r2SCAN+rVV10 gives hydroxylated bixbyite Y2O3(111), with 3.1 bridging OH per nm², after replacing 3.1 OH per nm² by Br (1.94 nm² cell) (remark: from a provisional projection) a mean Br-Y ICOHP (added Br bonded to 3 Y) of -2.18 eV and a mean Br-Y bond order ICOBI (added Br bonded to 3 Y) of 0.34.

HSE06 predicts that Ce on Y's site in YAG (Y3Al5O12) (Ia-3d) (remark: not checked against measurements) has a highest stable charge of 1 e.